DFT results

crystal & case & functional & remark & log10 of the equilibrium site occupancy (fraction of sites) by the intact molecule at 250 °C, neglecting reactions \\
\hline
clean (0001) facet of Ru & HfI4 adsorbed on a full inhibitor layer of 3-hexyne (bound by hexyne → C6H9* + ½ H2; 3.2 per nm²), less one molecule per cell,, 10 Pa gas pressure, 1.57 nm² cell & transition-state theory on optB88-vdW//r²SCAN+rVV10 & not checked against measurements; it binds more strongly between the inhibitors; with estimated vibrations & -8.6 \\
methylated a-SiO$_{2}$ representing SiOCH, with surface densities of 2.8 nm⁻² for Si-CH$_{3}$ and 1.4 nm⁻² for OH & ethanol adsorbed, 10 Pa gas pressure, 1.45 nm² cell & transition-state theory on ωB97M-V//r²SCAN+rVV10 & not checked against measurements; one patch of a glass that a learned potential made; the slab may have a lower form & -5.6 \\
clean (110) facet of W & HfCl4 adsorbed on a full inhibitor layer of butylamine (bound by BuNH2 → C4H10N* + ½ H2; 6.1 per nm²), 10 Pa gas pressure, 1.48 nm² cell & transition-state theory on r²SCAN+rVV10 & not checked against measurements; with estimated vibrations & -10.2 \\
amorphous Si$_{3}$N$_{4}$ with 4.3×10¹⁴ cm⁻² NH$_{2}$ and 4.3×10¹⁴ cm⁻² NH & HfCl4 adsorbed on a full inhibitor layer of methanesulfonic acid (bound by MeSO3H + NH2* → CH3SO3* + NH3; 3.4 per nm²), 10 Pa gas pressure, 1.16 nm² cell & transition-state theory on HSE06-D3(BJ)//r²SCAN+rVV10 & not checked against measurements; one patch of a glass that a learned potential made; the slab has a lower form; with estimated vibrations & 0.0 \\